gas-phase reaction GaHCl2⁻ → GaCl2⁻ + H
functional: ωB97M-V//ωB97X-D3(BJ)
remark: not checked against measurements
D(0 K): 1.43 eV

the gas-phase dissociation SiHF2Br⁺ → SiF2Br + H⁺
functional: ωB97M-V//ωB97X-D3(BJ)
remark: not checked against measurements
D(0 K): 6.44 eV

gas-phase dissociation MoCpMe2⁻ → MoMe2⁻ + Cp
functional: ωB97M-V//ωB97X-D3(BJ)
remark: not checked against measurements; a ground state's spin is unsure
D(0 K): 3.68 eV

gas-phase dissociation GeF4(OMe2)⁺ (in loosely held pieces) → GeF3(OMe2)⁺ + F
functional: ωB97M-V//ωB97X-D3(BJ)
remark: not checked against measurements
D(0 K): 2.19 eV

gas-phase dissociation AlHMeCl⁺ → AlHMe⁺ + Cl
functional: ωB97M-V//ωB97X-D3(BJ)
remark: not checked against measurements
D(0 K): 1.90 eV

gas-phase H-loss channel [BH3(NH3)]⁺ → [BH2(NH3)]⁺ + H
functional: ωB97M-V//ωB97X-D3(BJ)
remark: not checked against measurements
D(0 K): 0.77 eV

the gas-phase dissociation Si2HCl5⁻ → SiCl3SiHCl⁻ + Cl, parent molecule: pentachlorodisilane
functional: ωB97M-V//ωB97X-D3(BJ)
remark: not checked against measurements
D(0 K): 2.72 eV

dissociation of CF2Cl⁻ into CF2 and Cl⁻ in the gas phase
functional: ωB97M-V//ωB97X-D3(BJ)
remark: not checked against measurements
D(0 K): 0.51 eV

the gas-phase dissociation CHBr⁺ → CH + Br⁺
functional: ωB97M-V//ωB97X-D3(BJ)
remark: not checked against measurements
D(0 K): 6.03 eV

the gas-phase dissociation OCH2CF3⁺ (rearranged) → CF3CHO⁺ + H, parent molecule: 2,2,2-trifluoroethoxyl radical
functional: ωB97M-V//ωB97X-D3(BJ)
remark: not checked against measurements
D(0 K): 4.28 eV

the gas-phase dissociation Se(vinyl)2⁻ → Se(vinyl) + C2H3⁻
functional: ωB97M-V//ωB97X-D3(BJ)
remark: not checked against measurements; the ion is at best metastable
D(0 K): 1.56 eV

gas-phase dissociation dmbd⁺ → CH3C(CH2)C(CH)CH3⁺ (rearranged) + H, parent molecule: 2,3-dimethyl-1,3-butadiene
functional: ωB97M-V//ωB97X-D3(BJ)
remark: not checked against measurements
D(0 K): 2.45 eV

the gas-phase dissociation TaCl4⁻ → TaCl3⁻ + Cl
functional: ωB97M-V//ωB97X-D3(BJ)
remark: not checked against measurements; a ground state's spin is unsure
D(0 K): 4.92 eV

gas-phase dissociation As(SiH3)2⁺ (rearranged) → As(SiH3) + SiH3⁺
functional: ωB97M-V//ωB97X-D3(BJ)
remark: not checked against measurements
D(0 K): 2.77 eV

loss of O⁻ from the loosely bound ClCO⁻ complex to give CCl in the gas phase
functional: ωB97M-V//ωB97X-D3(BJ)
remark: not checked against measurements
D(0 K): 9.21 eV

gas-phase reaction Ga(NH2)2⁻ → Ga(NH2) + NH2⁻
functional: ωB97M-V//ωB97X-D3(BJ)
remark: not checked against measurements
D(0 K): 2.36 eV

gas-phase dissociation TaCl4(OSiMe3)⁺ (in loosely held pieces) → TaCl3(OSiMe3) + Cl⁺
functional: ωB97M-V//ωB97X-D3(BJ)
remark: not checked against measurements
D(0 K): 7.59 eV

gas-phase dissociation SiH(OEt)2⁺ → Si(OEt)2 + H⁺
functional: ωB97M-V//ωB97X-D3(BJ)
remark: not checked against measurements
D(0 K): 8.96 eV

gas-phase dissociation CF4⁺ (in loosely held pieces) → CF3⁺ + F
functional: ωB97M-V//ωB97X-D3(BJ)
remark: not checked against measurements
D(0 K): 0.17 eV

gas-phase reaction CoF2⁻ → CoF⁻ + F
functional: ωB97M-V//ωB97X-D3(BJ)
remark: not checked against measurements
D(0 K): 5.78 eV

dissociation of HfCl2Br2⁻ into HfCl2Br and Br⁻ in the gas phase
functional: ωB97M-V//ωB97X-D3(BJ)
remark: not checked against measurements
D(0 K): 2.50 eV

the gas-phase dissociation SiI(NMe2)2⁺ → Si(NMe2)2⁺ + I
functional: ωB97M-V//ωB97X-D3(BJ)
remark: not checked against measurements
D(0 K): 3.20 eV

gas-phase reaction MoF4Cl2⁻ → MoF3Cl2⁻ + F
functional: ωB97M-V//ωB97X-D3(BJ)
remark: not checked against measurements
D(0 K): 4.01 eV

gas-phase dissociation Ru(dmae)⁺ → Ru⁺ + dmae, dmae: 2-dimethylaminoethoxo
functional: ωB97M-V//ωB97X-D3(BJ)
remark: not checked against measurements; an atom's spin-orbit lowering may be too small
D(0 K): 4.57 eV

gas-phase dissociation Te(vinyl)2⁺ → Te(vinyl)⁺ + C2H3
functional: ωB97M-V//ωB97X-D3(BJ)
remark: not checked against measurements
D(0 K): 3.23 eV

gas-phase dissociation GeMe(OH)⁺ → GeMe⁺ + OH
functional: ωB97M-V//ωB97X-D3(BJ)
remark: not checked against measurements
D(0 K): 2.84 eV

gas-phase dissociation SiCpCl2⁻ → SiCpCl⁻ (rearranged) + Cl
functional: ωB97M-V//ωB97X-D3(BJ)
remark: not checked against measurements
D(0 K): 4.77 eV

gas-phase dissociation MoCl3(NCMe)2⁻ (in loosely held pieces) → MoCl3(NCMe)⁻ + MeCN, NCMe: acetonitrile
functional: ωB97M-V//ωB97X-D3(BJ)
remark: not checked against measurements
D(0 K): 0.56 eV

gas-phase reaction PH(CF3)⁻ → PH + CF3⁻
functional: ωB97M-V//ωB97X-D3(BJ)
remark: not checked against measurements
D(0 K): 3.19 eV

gas-phase dissociation Ru(iPrCp)⁺ → Ru + iPrCp⁺ (rearranged)
functional: ωB97M-V//ωB97X-D3(BJ)
remark: not checked against measurements; an atom's spin-orbit lowering may be too small
D(0 K): 4.86 eV

gas-phase Br-loss channel [PtBr(CO)2]⁺ → [Pt(CO)2]⁺ + Br
functional: ωB97M-V//ωB97X-D3(BJ)
remark: not checked against measurements
D(0 K): 1.96 eV

gas-phase dissociation Se(OH)(OEt)⁻ → Se(OH) + OEt⁻
functional: ωB97M-V//ωB97X-D3(BJ)
remark: not checked against measurements
D(0 K): 1.52 eV